Calculated properties

According to transition-state theory on r²SCAN+rVV10, the reaction OH* + FC6H4NH2 → C6H5FN* + H2O on methylated amorphous SiO₂ as a model for SiOCH, with 2.8 Si–CH₃ nm⁻² and 1.4 OH nm⁻² (10 Pa gas pressure, 1.45 nm² cell) (remark: this method missed its lab check on sticking probabilities; one patch of a glass that a learned potential made; the slab may have a lower form; with estimated vibrations) has a Arrhenius activation energy of the reaction from the adsorbed state (250 °C) of 1.70 eV, a log10 of the prefactor of the reaction from the adsorbed state in s⁻¹ (250 °C) of 12.0, a log10 of the rate constant of the reaction from the adsorbed state in s⁻¹ (250 °C) of -4.5, a log10 of the reverse rate constant in s⁻¹ (250 °C) of 2.7 and a log10 of the reaction probability per collision (250 °C) of -14.2. According to transition-state theory on rev-vdW-DF2//r²SCAN+rVV10, the reaction HfCp2Me2 → Hf(C5H5)Me2* + C5H5* (HfCp2Me2 = bis(cyclopentadienyl)dimethylhafnium) on bare TiN(100) (1.16 nm² cell, gas at 10 Pa) (remark: this method missed its lab check on sticking probabilities) has a Arrhenius activation energy of the reaction from the adsorbed state (250 °C) of 1.28 eV, a log10 of the rate constant of the reaction from the adsorbed state in s⁻¹ (250 °C) of -0.1, a log10 of the reverse rate constant in s⁻¹ (250 °C) of -0.1 and a log10 of the forward rate per site in s⁻¹, ignoring the reverse reaction (250 °C) of -7.4. At the transition-state theory on rev-vdW-DF2//r²SCAN+rVV10 level, the reaction MoCp2H2 → C10H11Mo* + H* (by C-H scission; MoCp2H2 = bis(cyclopentadienyl)dihydridomolybdenum) on bare Ru(0001) (1.01 nm² cell, gas at 10 Pa) (remark: this method missed its lab check on sticking probabilities; crowded by its periodic images; the adsorbed molecule has a nearly broken bond) shows a Arrhenius activation energy of the reaction from the adsorbed state (250 °C) of 0.73 eV and a log10 of the rate constant of the reaction from the adsorbed state in s⁻¹ (250 °C) of 6.1. According to transition-state theory on optB88-vdW//r²SCAN+rVV10, the reaction O-H* + HfI4 → O-HfI3* + HI on OH/NH-covered β-Si₃N₄(0001), with 6.0 OH nm⁻² and 6.0 NH nm⁻² (10 Pa gas pressure, 1.50 nm² cell) (remark: r2SCAN+rVV10 missed its lab check on sticking probabilities; a lower path may exist; includes a surface proton's move; the slab has a lower form) has a Arrhenius activation energy of the reaction from the adsorbed state (250 °C) of 1.40 eV and a log10 of the rate constant of the reaction from the adsorbed state in s⁻¹ (250 °C) of -0.1. At the transition-state theory on optB88-vdW//r²SCAN+rVV10 level, the reaction [C4H10O3P]H* + Hf(NEtMe)4 → [C4H10O3P]Hf(NEtMe)3* + HNEtMe (Hf(NEtMe)4 = tetrakis(ethylmethylamido)hafnium) at a full inhibitor layer of butylphosphonic acid (bound by BuPO3H2 → PC4H10O3* + ½ H2; 5.4 per nm²), less one molecule per cell, on clean W(110) (10 Pa gas pressure, 1.48 nm² cell) (remark: not checked against measurements; a higher saddle may lie on the way; an unconfirmed saddle; the reference layer relaxed to a lower form; with estimated vibrations) shows a Arrhenius activation energy of the reaction from the adsorbed state (250 °C) of 0.74 eV, a log10 of the rate constant of the reaction from the adsorbed state in s⁻¹ (250 °C) of 2.3 and a log10 of the reaction probability per collision (250 °C) of -9.9. According to transition-state theory on HSE06-D3(BJ)//r²SCAN+rVV10, the reaction O-H* + SiMe3(NEt2) → O-SiMe3* + HNEt2 (SiMe3(NEt2) = (diethylamino)trimethylsilane) on amorphous HfO₂ surface bearing 6.7 OH groups per nm² (10 Pa gas pressure, 1.19 nm² cell) (remark: r2SCAN+rVV10 missed its lab check on sticking probabilities; one patch of a glass that a learned potential made; the saddle covers only part of the step) has a Arrhenius activation energy of the reaction from the adsorbed state (250 °C) of 0.96 eV, a log10 of the rate constant of the reaction from the adsorbed state in s⁻¹ (250 °C) of 1.7, a log10 of the reverse rate constant in s⁻¹ (250 °C) of -2.4 and a log10 of the reaction probability per collision (250 °C) of -6.5. According to transition-state theory on r²SCAN+rVV10, the reaction HfCp(NMe2)3 → C11H22HfN3* + H* (by C-H scission; HfCp(NMe2)3 = (cyclopentadienyl)tris(dimethylamido)hafnium) at a full inhibitor layer of 1-octanethiol (bound by OctSH → C8H17S* + ½ H2; 6.1 per nm²), less one molecule per cell, on bare Cu(111) (1.48 nm² cell, gas at 10 Pa) (remark: not checked against measurements; a lower path may exist; a surface atom is drawn up, over an unknown barrier; from a constrained structure, not a true saddle; with estimated vibrations) has a Arrhenius activation energy of the reaction from the adsorbed state (250 °C) of 5.79 eV, a log10 of the prefactor of the reaction from the adsorbed state in s⁻¹ (250 °C) of 12.7, a log10 of the rate constant of the reaction from the adsorbed state in s⁻¹ (250 °C) of -43.1 and a log10 of the reaction probability per collision (250 °C) of -57.8. At the transition-state theory on HSE06-D3(BJ)//r²SCAN+rVV10 level, the reaction O-H* + MoCl5 → O-MoCl4* + HCl at a full inhibitor layer of butyl(dimethylamino)dimethylsilane (bound by SiMe2(nBu)(NMe2) + H* → SiC6H15* + C2H7N; 2.7 per nm²), less one molecule per cell, on amorphous Al₂O₃ surface bearing 7.2 OH groups per nm² (10 Pa gas pressure, 1.11 nm² cell) (remark: not checked against measurements; an unconfirmed saddle; one patch of a glass that a learned potential made; the reference layer relaxed to a lower form; the slab has a lower form; with estimated vibrations) shows a Arrhenius activation energy of the reaction from the adsorbed state (400 °C) of 1.11 eV, a log10 of the rate constant of the reaction from the adsorbed state in s⁻¹ (400 °C) of 4.9 and a log10 of the reaction probability per collision (400 °C) of -3.8.